Compound; System; Method; Remark; Result
the reaction cyclo[C(CH3)(O)CHCHCHCH]* → (MeCp)* + O* on Ru(0001); -; harmonic transition-state theory on r2SCAN+rVV10//rev-vdW-DF2; the same calculation in rev-vdW-DF2 missed its lab check on barriers; "decadic logarithm of the forward rate coefficient in s⁻¹ at 200 °C 11.3; decadic logarithm of the forward rate coefficient in s⁻¹ at 300 °C 11.6; decadic logarithm of the forward rate coefficient in s⁻¹ at 400 °C 11.8; log10 of the site-normalized backward rate constant in s⁻¹ at unit coverages, 300 °C -2.9"
CH₂OH(ads) → CH₂(ads) + OH(ads) on W(110); -; harmonic transition-state theory on optB88-vdW//rev-vdW-DF2; the same calculation in rev-vdW-DF2 missed its lab check on barriers; "decadic logarithm of the forward rate coefficient in s⁻¹ at 200 °C 11.6; decadic logarithm of the forward rate coefficient in s⁻¹ at 300 °C 11.9; decadic logarithm of the forward rate coefficient in s⁻¹ at 400 °C 12.1; log10 of the site-normalized backward rate constant in s⁻¹ at unit coverages, 300 °C -3.4"
C6* (ring) → C6* (chain) on Mo(110); chain-C6: a chain of bare carbon atoms, ring-C6: a ring of bare carbon atoms; harmonic transition-state theory on r2SCAN+rVV10//rev-vdW-DF2; "the same calculation in rev-vdW-DF2 missed its lab check on barriers; the saddle has no imaginary mode on a rigid slab; the barrier may be too low, as DFT didn't follow the whole path"; "decadic logarithm of the forward rate coefficient in s⁻¹ at 200 °C 5.3; decadic logarithm of the forward rate coefficient in s⁻¹ at 300 °C 6.7; decadic logarithm of the forward rate coefficient in s⁻¹ at 400 °C 7.7; log10 of the reverse rate coefficient in s⁻¹ at 300 °C -4.9"
MoCl₅(ads) → MoCl₄(ads) + Cl(ads) on Si-terminated Mo₃Si(110); -; harmonic transition-state theory on optB88-vdW//rev-vdW-DF2; "the same calculation in rev-vdW-DF2 missed its lab check on barriers; the saddle has no imaginary mode on a rigid slab; it probably has a faster way to split"; "decadic logarithm of the forward rate coefficient in s⁻¹ at 200 °C 11.3; decadic logarithm of the forward rate coefficient in s⁻¹ at 300 °C 11.6; decadic logarithm of the forward rate coefficient in s⁻¹ at 400 °C 11.8; log10 of the site-normalized backward rate constant in s⁻¹ at unit coverages, 300 °C 7.3; reactive sticking coefficient at 300 °C (log10) 0.0"
reaction Zr(N(CH3)2)3* → Zr(N(CH3)2)2* + N(CH3)2* on Si-terminated ZrSi2(021) (axes c < a < b); -; harmonic transition-state theory on r2SCAN+rVV10//rev-vdW-DF2; the same calculation in rev-vdW-DF2 missed its lab check on barriers; "decadic logarithm of the forward rate coefficient in s⁻¹ at 200 °C 10.9; decadic logarithm of the forward rate coefficient in s⁻¹ at 300 °C 11.2; decadic logarithm of the forward rate coefficient in s⁻¹ at 400 °C 11.4; log10 of the site-normalized backward rate constant in s⁻¹ at unit coverages, 300 °C 4.1"
SiFCH₃* → CH₃* + SiF* on Si-terminated TaSi₂(101̄2); -; harmonic transition-state theory on RPBE//rev-vdW-DF2; the barrier may be too low, as DFT didn't follow the whole path; "decadic logarithm of the forward rate coefficient in s⁻¹ at 200 °C -0.2; decadic logarithm of the forward rate coefficient in s⁻¹ at 300 °C 1.9; decadic logarithm of the forward rate coefficient in s⁻¹ at 400 °C 3.4; log10 of the site-normalized backward rate constant in s⁻¹ at unit coverages, 300 °C 2.0"
splitting of adsorbed cyclo[CH(SiI)CHCHCHCH] into adsorbed Cp and adsorbed SiI on the Co/Si-terminated (100) facet of CoSi; -; harmonic transition-state theory on RPBE//rev-vdW-DF2; -; "decadic logarithm of the forward rate coefficient in s⁻¹ at 200 °C 7.0; decadic logarithm of the forward rate coefficient in s⁻¹ at 300 °C 8.3; decadic logarithm of the forward rate coefficient in s⁻¹ at 400 °C 9.2; log10 of the site-normalized backward rate constant in s⁻¹ at unit coverages, 300 °C 6.6"
reaction H2O* + Cl* → HCl* + OH* on Mo/Si-terminated tetragonal MoSi2(110); -; harmonic transition-state theory on optB88-vdW//rev-vdW-DF2; the same calculation in rev-vdW-DF2 missed its lab check on barriers; "log10 k_fwd (s⁻¹ per site, unit coverages) at 200 °C 3.1; log10 k_fwd (s⁻¹ per site, unit coverages) at 300 °C 4.6; log10 k_fwd (s⁻¹ per site, unit coverages) at 400 °C 5.7; log10 of the site-normalized backward rate constant in s⁻¹ at unit coverages, 300 °C 11.7"
the reaction N2H4* + Cl* → NH2NH* + HCl* on N/Ti-terminated TiN(100); -; harmonic transition-state theory on optB88-vdW//rev-vdW-DF2; "the same calculation in rev-vdW-DF2 missed its lab check on barriers; freeing the products takes more than this barrier; only an estimate, as no saddle converged; a reactant or product has no intact minimum"; "log10 k_fwd (s⁻¹ per site, unit coverages) at 200 °C -0.8; log10 k_fwd (s⁻¹ per site, unit coverages) at 300 °C 1.9; log10 k_fwd (s⁻¹ per site, unit coverages) at 400 °C 3.8"
the reaction CCHCHCHC* → CCHCHCC* + H* on Rh(211); -; harmonic transition-state theory on rev-vdW-DF2; this method missed its lab check on barriers; "decadic logarithm of the forward rate coefficient in s⁻¹ at 200 °C 3.8; decadic logarithm of the forward rate coefficient in s⁻¹ at 300 °C 5.5; decadic logarithm of the forward rate coefficient in s⁻¹ at 400 °C 6.7; log10 of the site-normalized backward rate constant in s⁻¹ at unit coverages, 300 °C 7.5"
reaction Cu(hfac)(vtms)* → Cu(vtms)* + hfac* on Al-terminated θ-CuAl2(001) precovered with 21.9 Cu per nm²; 1.83 nm² cell, hfac: hexafluoroacetylacetonate, vtms: vinyltrimethylsilane, SiC5H12; harmonic transition-state theory on RPBE//rev-vdW-DF2; "the surface itself rearranges; the layer rearranges into a lower form than its reference; it may split as it lands; the saddle has no imaginary mode on a rigid slab; counts from the reactant's rearranged layer; the layer is metastable; may be too fast, as any rise to the separated fragments isn't counted; the reactant is unbound in this method, so this means little"; "decadic logarithm of the forward rate coefficient in s⁻¹ at 200 °C 12.8; decadic logarithm of the forward rate coefficient in s⁻¹ at 300 °C 12.7; decadic logarithm of the forward rate coefficient in s⁻¹ at 400 °C 12.7"
reaction AlH2(dmap)* → AlH(dmap)* + H* on Al/Ni-terminated NiAl(110); dmap: 1-dimethylamino-2-propoxide; harmonic transition-state theory on RPBE//rev-vdW-DF2; -; "decadic logarithm of the forward rate coefficient in s⁻¹ at 200 °C 11.2; decadic logarithm of the forward rate coefficient in s⁻¹ at 300 °C 11.5; decadic logarithm of the forward rate coefficient in s⁻¹ at 400 °C 11.6; log10 of the site-normalized backward rate constant in s⁻¹ at unit coverages, 300 °C 9.3; reactive sticking coefficient at 300 °C (log10) -0.1"
CH₃N(CH)CH₃* dissociation to CH₃N(CH)CH₂* + H* at the (111) surface of iridium; -; harmonic transition-state theory on RPBE//rev-vdW-DF2; -; "decadic logarithm of the forward rate coefficient in s⁻¹ at 200 °C 3.8; decadic logarithm of the forward rate coefficient in s⁻¹ at 300 °C 5.4; decadic logarithm of the forward rate coefficient in s⁻¹ at 400 °C 6.5; log10 of the site-normalized backward rate constant in s⁻¹ at unit coverages, 300 °C 4.4"
CH₂CCCHCHC* → CHCCCHCHC* + H* on Ni/Si-terminated NiSi(111); -; harmonic transition-state theory on optB88-vdW//rev-vdW-DF2; the same calculation in rev-vdW-DF2 missed its lab check on barriers; "decadic logarithm of the forward rate coefficient in s⁻¹ at 200 °C -1.3; decadic logarithm of the forward rate coefficient in s⁻¹ at 300 °C 1.3; decadic logarithm of the forward rate coefficient in s⁻¹ at 400 °C 3.1; log10 of the site-normalized backward rate constant in s⁻¹ at unit coverages, 300 °C 2.0"
Co(CH₂CHCH₂)(CO)₃* → Co(CO)₃* + CH₂CHCH₂* on Si-terminated CoSi₂(111); -; harmonic transition-state theory on RPBE//rev-vdW-DF2; "an adsorbed state has a lower form, perhaps behind a barrier; DFT didn't follow the whole path; the reactant is unbound in this method, so this means little"; "decadic logarithm of the forward rate coefficient in s⁻¹ at 200 °C 1.2; decadic logarithm of the forward rate coefficient in s⁻¹ at 300 °C 3.2; decadic logarithm of the forward rate coefficient in s⁻¹ at 400 °C 4.6"
reaction CoCp2* → Co(cyclo[CCHCHCHCH])(Cp)* + H* on Co(0001); -; harmonic transition-state theory on RPBE//rev-vdW-DF2; it probably has a faster way to split; "decadic logarithm of the forward rate coefficient in s⁻¹ at 200 °C 6.6; decadic logarithm of the forward rate coefficient in s⁻¹ at 300 °C 7.6; decadic logarithm of the forward rate coefficient in s⁻¹ at 400 °C 8.3; log10 of the site-normalized backward rate constant in s⁻¹ at unit coverages, 300 °C 2.7; reactive sticking coefficient at 300 °C (log10) -9.6"
the reaction CNH* → CN* + H* on Si-terminated NbSi2(10-12); -; harmonic transition-state theory on optB88-vdW//rev-vdW-DF2; "the same calculation in rev-vdW-DF2 missed its lab check on barriers; the surface itself rearranges"; "decadic logarithm of the forward rate coefficient in s⁻¹ at 200 °C 0.9; decadic logarithm of the forward rate coefficient in s⁻¹ at 300 °C 3.2; decadic logarithm of the forward rate coefficient in s⁻¹ at 400 °C 4.8; log10 of the site-normalized backward rate constant in s⁻¹ at unit coverages, 300 °C 3.6"
the reaction CH* → C* + H* on Al-terminated Al3Ti(110); -; harmonic transition-state theory on optB88-vdW//rev-vdW-DF2; the same calculation in rev-vdW-DF2 missed its lab check on barriers; "decadic logarithm of the forward rate coefficient in s⁻¹ at 200 °C 1.9; decadic logarithm of the forward rate coefficient in s⁻¹ at 300 °C 3.9; decadic logarithm of the forward rate coefficient in s⁻¹ at 400 °C 5.3; log10 of the site-normalized backward rate constant in s⁻¹ at unit coverages, 300 °C 9.7"
the reaction AlBr2Cl* → AlBr2* + Cl* on Al/Sc-terminated Al3Sc(111); -; harmonic transition-state theory on RPBE//rev-vdW-DF2; -; "decadic logarithm of the forward rate coefficient in s⁻¹ at 200 °C 10.0; decadic logarithm of the forward rate coefficient in s⁻¹ at 300 °C 10.4; decadic logarithm of the forward rate coefficient in s⁻¹ at 400 °C 10.7; log10 of the site-normalized backward rate constant in s⁻¹ at unit coverages, 300 °C 9.3; reactive sticking coefficient at 300 °C (log10) 0.0"
dissociation of adsorbed BO into adsorbed B and adsorbed O on Si-terminated RhSi(011) with the MnP structure (b < a < c setting); -; harmonic transition-state theory on optB88-vdW//rev-vdW-DF2; the same calculation in rev-vdW-DF2 missed its lab check on barriers; "decadic logarithm of the forward rate coefficient in s⁻¹ at 200 °C -12.6; decadic logarithm of the forward rate coefficient in s⁻¹ at 300 °C -8.1; decadic logarithm of the forward rate coefficient in s⁻¹ at 400 °C -4.9; log10 of the site-normalized backward rate constant in s⁻¹ at unit coverages, 300 °C 12.1"
CH₃CO(ads) → CH₃(ads) + CO(ads) on Ni(111); -; harmonic transition-state theory on r2SCAN+rVV10//rev-vdW-DF2; the same calculation in rev-vdW-DF2 missed its lab check on barriers; "decadic logarithm of the forward rate coefficient in s⁻¹ at 200 °C 3.3; decadic logarithm of the forward rate coefficient in s⁻¹ at 300 °C 5.0; decadic logarithm of the forward rate coefficient in s⁻¹ at 400 °C 6.3; log10 of the site-normalized backward rate constant in s⁻¹ at unit coverages, 300 °C -2.3"
the reaction SiHCl2* → SiHCl* + Cl* on Ru/Si-terminated CsCl-type RuSi(110); -; harmonic transition-state theory on RPBE//rev-vdW-DF2; -; "decadic logarithm of the forward rate coefficient in s⁻¹ at 200 °C 3.9; decadic logarithm of the forward rate coefficient in s⁻¹ at 300 °C 5.4; decadic logarithm of the forward rate coefficient in s⁻¹ at 400 °C 6.5; log10 of the site-normalized backward rate constant in s⁻¹ at unit coverages, 300 °C 10.7"
Rh(C₂H₅)F₂* → Rh(C₂H₅)F* + F* on Al/Rh-terminated RhAl(110); -; harmonic transition-state theory on RPBE//rev-vdW-DF2; -; "decadic logarithm of the forward rate coefficient in s⁻¹ at 200 °C 7.9; decadic logarithm of the forward rate coefficient in s⁻¹ at 300 °C 8.8; decadic logarithm of the forward rate coefficient in s⁻¹ at 400 °C 9.4; log10 of the site-normalized backward rate constant in s⁻¹ at unit coverages, 300 °C 7.1"
reaction Mo(N(CH3)2)3N* → Mo(N(CH3)2)2N* + N(CH3)2* on Mo/N-terminated β-Mo2N(001); -; harmonic transition-state theory on RPBE//rev-vdW-DF2; -; "decadic logarithm of the forward rate coefficient in s⁻¹ at 200 °C 7.3; decadic logarithm of the forward rate coefficient in s⁻¹ at 300 °C 8.3; decadic logarithm of the forward rate coefficient in s⁻¹ at 400 °C 9.1; log10 of the site-normalized backward rate constant in s⁻¹ at unit coverages, 300 °C 9.0"